Task: estimate the Stillinger-Weber (force field) result for ordered Cd0.3Hg0.5Zn0.2Te in P1, triclinic.
Answer: volume per atom 32.6 A^3/atom

Q: What does PW91 give for a (11-20)-oriented C2 Ga1 V1 surface in P63mc, hexagonal (5.0-Å-thick slab)?
A: The E_vac − E_CBM is 4.17 eV.

Q: What does PBE+D3 give for a neutral H interstitial in Ga4Se3S in P3m1 (under +2% of biaxial strain in the (0001) plane, 32-atom cell, from the pure elements) (remark: doubtful: it includes the strain energy of another functional's geometry)?
A: The defect formation enthalpy ΔHf is 1.31 eV.

Q: What does SCAN give for a neutral Hf vacancy in hafnium(IV) oxide in Pca21, orthorhombic (24-atom supercell, Hf-rich conditions) (remark: doubtful: it includes the strain energy of another functional's geometry)?
A: The defect formation enthalpy ΔHf is 16.79 eV.

Q: What does rVV10 give for an atomically thin sheet of molysite (iron trichloride) in R-3, rhombohedral (1L) (remark: not the ground state)?
A: The E_vac − E_CBM is 6.88 eV.

Q: What does r2SCAN+rVV10 give for Ge2 In1 Sb1 Te5 in P3m1, trigonal?
A: The density of states within about 0.4 eV of the Fermi energy is 0.273 states/eV per atom.

Q: What does LDA give for a neutral Al vacancy in AlSb in P3m1 (under +2.25% of biaxial strain in the (0001) plane, 36-atom cell)?
A: The average outward movement of the atoms coordinating the defect site is -0.209 Å and the displacement d_max of the most displaced host atom is 0.331 Å.

Task: estimate the PBE result for a (001)-oriented beta-elemental tin surface (12.9-Å-thick slab).
Answer: density of states within about 0.2 eV of the Fermi energy 0.555 states/eV per atom